Calculated properties

Q: What does DFT-PBE give for Cd3S2Se [P3m1]?
A: The mean atomic volume is 27.1 Å³ per atom.

Q: What does DFT-PBE give for MgZnO2 [R-3m]?
A: The mean atomic volume is 9.9 Å³ per atom.